rev-vdW-DF2 run on dissociation step *Ti(CH3)Cl2 → *TiCl2 + *CH3 on the (0001) facet of Ti5Si3 terminated by both Si and Ti (remark: the program warned about an electronic state) finished: stretched Ti-C bond length in the TS geometry (bond breaking) = 2.58 Å, magnitude of the imaginary frequency at the transition state in the rigid-slab approximation = 103 1/cm, Bader charge on the adsorbate in the transition state (net) = -0.81 e, zero-point energy correction to the forward activation energy = -0.02 eV
rev-vdW-DF2 run on Ti(C6H6)2* → Ti(C6H6)* + C6H6* on C54-TiSi2(111) (Si-terminated) with 3.9 N(CH3)2/nm² preadsorbed, slab cell with a surface area of 1.82 nm² (remark: the barrier may be too high, as the path starts above the reactants' lowest state; the layer rearranges into a higher form than its reference, and a lower one may exist; the search may have missed a lower arrangement of the layer; DFT didn't follow the whole path) finished: stretched Ti-C bond length in the TS geometry (bond breaking) = 2.29 Å, magnitude of the imaginary frequency at the transition state in the rigid-slab approximation = 117 1/cm, Bader charge on the adsorbate in the transition state (net) = 0.39 e, zero-point energy correction to the forward activation energy = 0.04 eV
rev-vdW-DF2 run on the reaction Ti(cyclo[CCHCHCHCHCH])(C6H6)* → Ti(C6H6)* + cyclo[CCHCHCHCHCH]* on Si-terminated TiSi(210) (axes b < c < a) (remark: the saddle has no imaginary mode on a rigid slab) finished: stretched Ti-C bond length in the TS geometry (bond breaking) = 3.23 Å, Bader charge on the adsorbate in the transition state (net) = -0.83 e, zero-point energy correction to the forward activation energy = 0.02 eV